Calculations on MnTiV2O6 (P1) with r2SCAN+U yield a bulk modulus of 199 GPa. Calculations on Ti2VSbN (Cmcm) with r2SCAN yield a bulk modulus of 143 GPa. Calculations on GdPd<sub>2</sub>Ge (Pnma) with r2SCAN yield a bulk modulus of 123 GPa. Calculations on La2CuIn (P4/mmm) with r2SCAN yield a bulk modulus of 52 GPa. Calculations on YMgCu (P-62m) with r2SCAN yield a bulk modulus of 63 GPa. Calculations on NbTe<sub>4</sub> (P4/ncc) with r2SCAN+rVV10 yield a bulk modulus of 42 GPa. Calculations on Ti4CuAu3 (P4mm) with r2SCAN yield a bulk modulus of 154 GPa. With r2SCAN, we obtain for MgRh<sub>2</sub>Sn<sub>4</sub> (R-3m) a bulk modulus of 81 GPa. Calculations on Zn<sub>2</sub>VO(PO<sub>4</sub>)<sub>2</sub> (I4cm) with r2SCAN+U yield a bulk modulus of 79 GPa. With r2SCAN, we obtain for Nb<sub>5</sub>Cu<sub>4</sub>Si<sub>4</sub> (I4/m) a bulk modulus of 194 GPa. Calculations on SrAuZn<sub>2</sub>Al (Imm2) with r2SCAN yield a bulk modulus of 67 GPa. With r2SCAN, we obtain for SrMnTa<sub>2</sub>N<sub>4</sub> (Cmcm) a bulk modulus of 205 GPa. Calculations on Cu<sub>13</sub>Si<sub>2</sub> (P-1) with r2SCAN yield a bulk modulus of 163 GPa. With r2SCAN, we obtain for MnAu<sub>5</sub>Zn<sub>4</sub> (P4/mmm) a bulk modulus of 132 GPa. With r2SCAN+rVV10, we obtain for Ba<sub>2</sub>Ni<sub>2</sub>Ga (R-3m) a bulk modulus of 28 GPa. With r2SCAN+rVV10, we obtain for Hg(NO<sub>3</sub>)I (Pnma) a bulk modulus of 16 GPa.